Calculated properties

[RPBE + defect scattering theory] ZrSi (space group Cmcm), substitutional C impurity at the Si site (remark: not checked against measurements): average residual resistivity per at.% over crystal directions, dilute limit = 7.20 μΩ cm per at.%
[transition-state theory on optB88-vdW//r2SCAN+rVV10] bare (111) face of copper, reaction AlMe2(OiPr) → C5H12AlO* + H* (by C-H scission; AlMe2(OiPr) = isopropoxodimethylaluminium) at a full inhibitor layer of acetic acid (bound by AcOH → C2H3O2* + ½ H2; 6.7 per nm²), 1.48 nm² cell, gas at 10 Pa (remark: not checked against measurements; the inhibitors move aside, over an unknown barrier; with estimated vibrations): common logarithm of the forward reaction rate coefficient (per second, from the adsorbed state) at 250 °C = -4.5
[ωB97M-V/C-PCM//B3LYP-D4] H2SO4(aq) + Si(OH)3(OSiH3)(aq) → Si(OH)3(OS(O)2(OH))(aq) + SiH3(OH)(aq), undissociated molecules at 1 mol/L in pure water, no explicit solvent (remark: checked against only a few measurements): ΔG of reaction (25 °C) = 19.7 kJ mol⁻¹
[GGA-PBEsol] Co-doped Σ9 (114)[1-10] symmetric tilt grain boundary of fcc Rh, one solute atom per 1.23 nm² (remark: only its sign in r2SCAN was checked against measurements; the fracture surfaces are metastable): Rice-Wang ΔW_sep per solute, most favorable free-surface site on either side of the fracture (< 0 embrittling) = -0.05 eV
[r²SCAN] reduced-density amorphous InGaZnO4 (ρ = 5.53 g cm⁻³), Ga atom (neighbours O at 1.83, 1.83 and 1.86 Å; H at 1.67 Å; nearest metal In at 3.03 Å; 1.67 Å from the defect) at an O vacancy holding two H (charge +2; as one H on metal and a hydroxyl; the missing O was bonded to 2 In, 1 Ga and 1 Zn; nearest metals Ga at 1.7 Å, Zn at 2.0 Å, In at 2.6 Å, In at 2.9 Å and Ga at 3.1 Å) (remark: not checked against measurements; a learned potential made the glass; without the cell's charged background, about 0.2 eV higher per unit of positive charge; with the core hole its sign may differ): Ga 1s binding energy shift in the initial-state approximation, relative to the Ga mean in the pristine film = 0.73 eV, Ga 1s BE shift (initial state only, same atom, defective minus pristine) = 0.46 eV
[transition-state theory on CCSD(T)//PBE0-D3(BJ)] gas-phase reaction GaH2(OSiMe3) → GaH + SiMe3(OH) (remark: not checked against measurements): common logarithm of the unimolecular rate coefficient in the high-pressure limit (s⁻¹), 200 °C = -12.8, common logarithm of the unimolecular rate coefficient in the high-pressure limit (s⁻¹), 300 °C = -8.1, common logarithm of the unimolecular rate coefficient in the high-pressure limit (s⁻¹), 400 °C = -4.9
[RPBE ΔSCF on r2SCAN+rVV10 geometries] pristine RuAl(110), surface Al atom (bonded to 6 Ru and 3 Al, and to Si of the adsorbate; 0.1 Å below the adsorbate-free surface's top heavy atom; one of 2 alike) beside intact adsorbed SiH3, coverage 1.00 per nm² (remark: its lab check passed, but had no case like this; partly dissociated, with a bond stretched by over 18%; its calibration, in a metal, may not carry over; at best metastable, as a reacted form is lower): Al 2p3/2 binding energy (referenced to the Fermi level, calibrated to one measured line) = 71.74 eV
[r²SCAN] amorphous oxide of In and Ga in the atomic ratio 3:1, O atom (bonded to 1 In and 2 Ga; 3.07 Å from the defect) at interstitial H (charge -1; as a hydroxyl; nearest metals In at 2.7 Å, In at 2.7 Å, In at 2.7 Å, Ga at 2.8 Å and In at 3.2 Å) (remark: not checked against measurements; a learned potential made the glass; metals trap two of the electrons, and in HSE06 such forms are almost never as stable as charge +1; includes a lasting rearrangement of the glass; without the cell's charged background, about 0.2 eV higher per unit of positive charge; with the core hole its sign may differ): O 1s binding energy shift in the initial-state approximation, relative to the O mean in the pristine film = 0.07 eV, O 1s BE shift (initial state only, same atom, defective minus pristine) = 0.06 eV
[r²SCAN] polar orthorhombic (Pca21) HfO2 with Ti on 6.25% of the cation sites, clamped to the polar phase's (001) plane at -1% biaxial strain, in its own lowest orientation, one quasi-random Hf30Ti2O64 cell (remark: not checked against measurements): total energy relative to the ferroelectric orthorhombic (Pca2_1) film = 0.0 meV per formula unit
[transition-state theory on ωB97M-V//r2SCAN+rVV10] a-Al2O3 slab with 7.2 surface OH per nm², MoO2Cl2 adsorbed on a full inhibitor layer of butylphosphonic acid (bound by BuPO3H2 + OH* → PC4H10O3* + H2O; 5.4 per nm²), less one molecule per cell,, 1.11 nm² cell, gas at 10 Pa (remark: not checked against measurements; one patch of a glass that a learned potential made; the reference layer relaxed to a lower form; the slab has a lower form; with estimated vibrations): log10 θeq of the intact molecule at 400 °C, neglecting reactions = -4.7
[HSE] Mg3Ru2 (space group P4132), r2SCAN structure: ballistic-limit conductance per cross-sectional area, current crossing the (001) plane = 0.221 ×10¹⁵ S/m², ballistic-limit conductance per cross-sectional area, current crossing the (110) plane = 0.229 ×10¹⁵ S/m², ballistic-limit conductance per cross-sectional area, current crossing the (111) plane = 0.244 ×10¹⁵ S/m²
[LAK on r2SCAN geometries] amorphous phase of In-Ga-Zn-O with 4:1:1 cation stoichiometry, In atom (bonded to 4 O; 3.53 Å from the defect) at an O vacancy (charge 0; the missing O was bonded to 3 In; nearest metals In at 1.5 Å, In at 1.9 Å, In at 2.9 Å, In at 3.5 Å and In at 3.7 Å) (remark: such values missed their lab check, which had only other elements; a learned potential made the glass; the structure isn't a minimum in HSE06): indium-115 quadrupolar coupling C_Q = -233 MHz